Calculated properties

crystal & symmetry & case & method & electron affinity χ [eV] & observed \\
\hline
ordered In0.5Al0.5P & #26 & (010) surface, 13.8 Å film & HSE03 & 3.74 & - \\
ordered ZnSe0.5Te0.5 & #156 & (11-20) surface, 8.4 Å film & HSE06@PBE & 3.45 & - \\
orthorhombic tridymite (SiO2) & C2221 & (110) surface, 13.2 Å film & HSE06@PBE & 4.41 & SiO2 (phase not stated): electron affinity 0.9 eV \\
trigonal lithium niobate & - & (11-20) surface, 5.1 Å film & DFT-PBE & 2.69 & LiNbO3 (R3c): electron affinity 1.5 eV \\
AuCuO4F2 & #5 & free-standing 2D crystal, 1 layer & PBE+D3 & 5.53 & - \\
indium gallium phosphide In2GaP3 & #119 & (100) surface, 4.1 Å film & HSE06@PBE & 3.56 & - \\
tetragonal strontium titanate & #140 & (100) surface, 5.6 Å film & PBE+U & 1.70 & SrTiO3 (Pm-3m): electron affinity 3.9 eV \\
ZrSiO4 & - & (001) film, about 13 Å thick, with S for the outermost O & DFT-PBE & 4.54 & - \\
hafnium oxide & #29 & (100) surface, 7.9 Å film & HSE06@PBE & 2.46 & HfO2 (phase not stated): electron affinity 2.5 eV \\
ilmenite-type zinc metastannate & - & (10-11) surface, 8.8 Å film & DFT-PBE & 5.63 & - \\
monoclinic InGaO3 & #12 & (001) surface, 5.9 Å film & rev-vdW-DF2 & 6.15 & - \\
AlB3N2P2 & #8 & (010) surface, 7.6 Å film & PBE+D3 & 4.12 & - \\
GaAl4As5 & Cm & (010) surface, 6.0 Å film & DFT-PBEsol & 5.10 & - \\
B4 magnesium oxide & - & (11-20) surface, 16.5 Å film & DFT-r2SCAN & 2.01 & MgO (Fm-3m): electron affinity 1 eV \\
ordered Ge0.5Si0.5O2 & #7 & (010) surface, 5.1 Å film & PBE+D3 & 4.06 & - \\
tungsten molybdenum sulfide W2MoS6 & #8 & free-standing 2D crystal, 1 layer & DFT-PBE & 3.93 & - \\